Calculated properties

Task: estimate the r2SCAN ΔSCF on r2SCAN+rVV10 geometries result for a surface Ge atom (bonded to 3 Ge, and to O of the adsorbate; 0.7 Å below the adsorbate-free surface's top heavy atom) beside intact adsorbed H2O on bare Ge(100) slab with p(2×2) dimer buckling (adsorbate coverage of 0.78 per nm²) (remark: a 3p hole stands in for the 3d one).
Answer: binding energy Eb of the germanium 3d5/2 level with respect to the vacuum level of the surface without adsorbates (calibrated to one measured line) 34.29 eV, Ge 3d5/2 core-level shift with respect to the substrate line 0.49 eV, initial-state term of ΔEB(Ge 3d5/2) relative to the substrate line 0.41 eV and final-state contribution to the Ge 3d5/2 core-level shift relative to the substrate peak 0.08 eV